Crystal	Symmetry	System	Method	Remark	Result
K2BaHfW2O9	P3m1	(10-10) surface	r2SCAN meta-GGA	-	γ_surf 1.41 J/m^2
Fe3Al2Si3(103)	P-4n2	-	r2SCAN meta-GGA	perhaps lowered by a distortion	γ_surf 1.75 J/m^2
Cr2Ta2S7	P3	-	r2SCAN meta-GGA	-	modulus of rigidity (G) 42 GPa; E 102 GPa
Ba6La3Cu6Ta3O25	Pmmm	-	r2SCAN meta-GGA	the crystal is unstable	reaction energy for O2 evolution 1.06 eV per molecule